Calculated properties

| Compound | Symmetry | Case | Theory | Remark | Result |
|---|---|---|---|---|---|
| hydroxylated m-HfO$_{2}$($\bar{1}$11) with 2.3 terminal and 2.3 bridging OH groups per nm² | - | band of the Hf-O stretch of OH bonded to Hf (mixed with the motion of the slab's own bonds; torsion of OH bonded to Hf; one mode per cell) at the reacting site before the step O-H* + HfCl4 → O-HfCl3* + HCl, 1.3 nm² per periodic cell | rev-vdW-DF2 | such values missed their lab check in r2SCAN+rVV10; less sure, as it couples to atoms that were held | harmonic frequency 527 1/cm |
| polar orthorhombic (Pca21) ZrO2 with Mo on 12.5% of the cation sites and compensating vacancies on 6.25% of the cation sites | - | stress-free, one quasi-random Zr26Mo4O64 cell | DFT (PBEsol) | - | mean static relative permittivity at constant strain 32.0; low-frequency dielectric constant along [100], the long axis, at constant strain 24.3; clamped static relative permittivity along b 33.7; polar-axis (c) static dielectric constant, strain-clamped 38.0 |
| InGaZnO$_{4}$ in the amorphous state | - | O atom (neighbours Ga at 1.85 Å (which has 4 O), Zn at 2.05 Å (4 O), Zn at 2.13 Å (5 O), In at 2.15 Å (5 O); 3.01 Å from the defect) at an O vacancy (charge 0; the missing O was bonded to 1 In, 1 Ga and 1 Zn; nearest metals Ga at 1.8 Å, In at 2.1 Å, Zn at 2.4 Å, Ga at 2.8 Å and Ga at 3.2 Å), spectral broadening 1 eV, measured ZnO peak used as the energy calibration standard | LAK with a full core hole on r2SCAN geometries | such values missed their lab check; a learned potential made the glass; it may ionize in a larger cell | leading-edge position of the O K-edge XAS at σ$_{abs}$ = 0.25 Mb 532.45 eV; intensity-weighted mean energy of the O K-edge absorption (528–548 eV) 538.59 eV; 1st peak energy in O K-XANES (of 5 peaks) 534.0 eV; hν at the 2nd of 5 O K-edge absorption maxima 535.4 eV; oxygen K-edge NEXAFS peak position (3rd peak out of 5) 538.1 eV; O K-edge XANES peak energy (peak 4 of 5) 541.3 eV |
| sinoite (disilicon dinitride oxide) | - | Al substituting for Si, spin magnetic moments of 2 and 1 μB in charge states +1 and 0, respectively | DD-r2SCAN | - | transition level ε(+/0) measured from the VBM 0.89 eV; transition level ε(+/0) measured down from the CBM 7.16 eV |
| cubic copper | Fm$\bar{3}$m | solute element Ru at the (111)-oriented free surface, stepped (557) surface, no reconstruction, close-packed A steps separated by 12.4 Å terraces, one topmost-layer Cu replaced by Ru every 7.6 Å along the bottom of the step | DFT (PBEsol) | converged only to about 0.04 eV | work function minus that of the bare surface 0.12 eV |
| aqueous cleavage of the Si-Si bond of Si(AsH2)(SiH3)(OH)-SiH3 (a cluster model of silicon with arsenic) by OH⁻ | - | with 3 extra explicit water molecules and 1 M etchant, via an associative route | ωB97M-V/SMD//B3LYP-D4 | this method missed its lab check | reactant complex (RC) electronic energy relative to infinitely separated reactants -80.1 kJ mol⁻¹; electronic energy of the first saddle point (Si–O bond formation) measured from the separated reactants -36.6 kJ mol⁻¹; electronic energy change from the separated reactants to the first intermediate (adduct) -75.4 kJ mol⁻¹; electronic energy of TS2 (Si–Si bond cleavage) relative to separated reactants -52.6 kJ mol⁻¹; E$_{el}$(INT2, bond cleaved, new group on the center) − E$_{el}$(separated reactants) -67.8 kJ mol⁻¹; electronic energy of the hydrogen-transfer transition state (TS3) referenced to the infinitely separated reactants -56.0 kJ mol⁻¹ |
| dissociative (e,2e) reaction of gas-phase BH$_{2}$Br leading to neutral BH$_{2}$ and the Br⁺ ion | - | - | B2GP-PLYP-D3(BJ)//ωB97X-D3(BJ) | not checked against measurements | thermodynamic threshold (T = 0 K) 16.14 eV |
| initially bare (10$\bar{1}$0) surface of AlN after replacing 2.2 N per nm² with 3 Br each | - | 0.93 nm² slab cell | r2SCAN+rVV10 | - | change in vacuum level on surface modification, aligned to the potential in the slab interior 1.40 eV |
| gas-phase reaction Co(acac)2 → Co(acac)(CH3) + CH3C(O)CHCO | - | acac: acetylacetonate | RPBE//PBE0-D3(BJ) | not checked against measurements | reaction enthalpy at 298 K 224.8 kJ mol⁻¹ |
| Si dangling bond back-bonded to two Si and one O near the interface of the HfO$_{2}$/SiO$_{2}$/Si(001) stack | - | 0.6 Å into the Si from interface 1, the upper (001) face of Si against SiO2, total charge 0, reaction: Si• + HF → Si-F + H | HISS + transition-state theory with a kT/h prefactor | one path at one site in one model; the molecule starts bonded to another atom; the released atom ends up bonded, not free; not checked against measurements | log10 of the ZPE-corrected forward rate constant in s⁻¹ at 125 °C -10.3; log10 of the ZPE-corrected forward rate constant in s⁻¹ at 400 °C -0.6 |
| SiH2Cl2 adsorbed on bare rutile SnO2(110) | - | coverage 0.78 per nm², reacted: split into SiHCl2 (on O) and H (on O), 1 Si-H bond opened | r2SCAN+rVV10 | not checked against measurements; electrons probably enter the slab's conduction band, so it's sensitive to the cell and method; depends on the slab's thickness; other products may be lower | ΔE$_{ads}$, reactive, from the gas phase (exothermic < 0) -3.48 eV |
| zinc-blende aluminum phosphide | - | Na substituting for Al, charge state -2, free-carrier scattering neglected, defect concentration 1 × 10²⁰ cm⁻³ | r2SCAN + T-matrix and Boltzmann transport | this method missed its lab check on dopants that give free carriers | average phonon-defect scattering rate at 1 THz due to the mass difference only 0.00073 ns⁻¹; average phonon-defect scattering rate at 1.5 THz due to the mass difference only 0.0040 ns⁻¹; average phonon-defect scattering rate at 2 THz due to the mass difference only 0.015 ns⁻¹; average phonon-defect scattering rate at 3 THz due to the mass difference only 0.12 ns⁻¹; average phonon-defect scattering rate at 4 THz due to the mass difference only 0.69 ns⁻¹; average phonon-defect scattering rate at 6 THz due to the mass difference only 1.6 ns⁻¹ |
| Ge(111) surface with each topmost Ge atom bonded to one H atom | - | etch step (*Ge)GeH3 + H(g) → *Ge• + GeH4(g) (H• breaking the last Ge-Ge back bond; once the site has reacted with 2 H2), A$_{cell}$ = 1.25 nm² | HSE06-D3(BJ)//r2SCAN+rVV10 | this method missed its lab check on barriers; no saddle was found; semilocal DFT tends to lower or remove radicals' barriers | maximum energy increase from any state to any later state along the reaction path, counting desorption 0.36 eV |
| cubic OsAl | Pm$\bar{3}$m | diffusion of interstitial B | r2SCAN+rVV10 on rescaled r2SCAN geometries | not checked against measurements | migration energy for three-dimensional diffusion excluding zero-point energy 1.83 eV; 3D diffusion barrier with r2SCAN zero-point correction 1.79 eV |
| decomposition of surface-bound CH$_{3}$CH$_{2}$CH$_{2}$ to surface-bound CH$_{3}$CHCH$_{2}$ and hydrogen adatom on Ru(0001) | - | - | harmonic transition-state theory on optB88-vdW//rev-vdW-DF2 | the same calculation in rev-vdW-DF2 missed its lab check on barriers | log10(k$_{f}$/s⁻¹) at 200 °C 11.8; log10(k$_{f}$/s⁻¹) at 300 °C 12.0; log10(k$_{f}$/s⁻¹) at 400 °C 12.1; log10 of the site-normalized backward rate constant in s⁻¹ at unit coverages, 300 °C 7.3 |
| clean ($\bar{1}$11)-oriented slab of monoclinic ZrO$_{2}$ | - | etch step Cl2(g) → Cl (on 1 O and 1 Zr) + Cl (on 2 Zr) (Cl2 breaking its Cl-Cl bond), 1.33 nm² slab cell | HSE06-D3(BJ)//r2SCAN+rVV10 | not checked against measurements | E$_{ads}$ before reaction (negative = bound) -0.68 eV; reaction energy from the separated reactants to the product -1.47 eV |
| polar orthorhombic (Pca21) HfO2 with Ca on 3.12% of the cation sites and compensating vacancies on 1.56% of the O sites | - | (111) film at 0% biaxial strain, one quasi-random Hf31CaO63 cell, lowest unconstrained path found for polarization reversal in 32 formula units | HSE06 on r2SCAN+rVV10 geometries | - | theoretical bandgap energy (at the transition state) 5.5 eV |
| monoclinic InAl$_{7}$N$_{8}$ | Cm | Pb substituting for In, chemically ordered alloy | DD-RSH-CAM | - | distance between Pb and its nearest neighbor N in the +1 charge state 2.08 Å; Pb displacement from the ideal lattice site, charge state +1 0.01 Å; distance between Pb and its nearest neighbor N in the 0 charge state 2.17 Å; Pb displacement from the ideal lattice site, charge state 0 0.07 Å; distance between Pb and its nearest neighbor N in the -1 charge state 2.22 Å; Pb displacement from the ideal lattice site, charge state -1 0.14 Å |
| decomposition of surface-bound CH$_{2}$CHO to surface-bound CH$_{2}$CH and oxygen adatom on Mo(110) | - | - | rev-vdW-DF2 | - | TS C···O distance (bond cleavage) 1.70 Å; magnitude of the TS imaginary frequency with the slab atoms held fixed 378 1/cm; q$_{ads}$(TS), net Bader charge -1.43 e; change in forward activation energy on including zero-point energy -0.08 eV |
| amorphous In-Ga-Zn-O (In:Ga:Zn = 1:3:2) | - | O atom (bonded to 1 In and 2 Ga; 3.37 Å from the defect) at interstitial H (charge -1; as a hydroxyl; nearest metals Zn at 2.5 Å, In at 2.7 Å, Ga at 2.8 Å, In at 2.8 Å and In at 3.0 Å) | DFT (r2SCAN) | such values missed their lab check; a learned potential made the glass; metals trap two of the electrons, and in HSE06 such forms are almost never as stable as charge +1; includes a lasting rearrangement of the glass | C_Q (e²qQ/h) of ¹⁷O 4.97 MHz; η (EFG) 0.15 |
| intermediate in the gas-phase exchange of ligands between InCl$_{3}$ and AlH(CH$_{3}$)$_{2}$ to give InHCl$_{2}$ and Al(CH$_{3}$)$_{2}$Cl | - | singlet, both breaking and forming bonds present | PBE0-D3(BJ)//ωB97X-D3(BJ) | not checked against measurements | enthalpy change from the free reactants at 298 K -153.3 kJ mol⁻¹ |
| α-Al2O3 | R-3c | Ir on Al's site, neutral | DFT (PBEsol) | - | distance between Ir and its 6 nearest O neighbours 2.03 Å; longitudinal force constant Φ$_{L}$(Ir–O) for the 6 O atoms nearest to Ir 14.6 eV/Å² |
| GeH$_{3}$(SiH$_{3}$)(g) dissociating to GeH$_{3}$(g) and SiH$_{3}$(g) | - | - | PBE0-D3(BJ)//ωB97X-D3(BJ) | not checked against measurements | BDE at 0 K 3.05 eV |
| Ir(acac)3 adsorbed on Ir(111) precovered with 1.2 acac per nm² | - | 1.61 nm² cell, acac: acetylacetonate | optB88-vdW//rev-vdW-DF2 | the same calculation in rev-vdW-DF2 missed its lab check on clean surfaces | adsorption energy E$_{ads}$ (negative = bound) -1.82 eV; E$_{ads}$ − E$_{ads}$(clean surface), positive if weaker 0.40 eV |